* CsSnFBr2 (P21/m, no. 11): HSE (remark: doubtful: two programs disagree under PBEsol) lowest optical phonon at the zone centre (negative if imaginary) -34.62 cm⁻¹
* BaSrPtGe (R3m, no. 160): MACE-MPA-0 (machine-learned potential) volume 36.5 Å³/atom
* In2BP3 (I-4m2, no. 119): GGA-PBEsol volume 20.0 Å³/atom
* Ga3PAsSb (C222, no. 21): r²SCAN lowest optical phonon at the zone centre (negative if imaginary) 66.53 cm⁻¹, mean lattice thermal conductivity at 300 K 21.54 W/(m K), mean lattice thermal conductivity at 300 K with a single isotope of each element 21.93 W/(m K)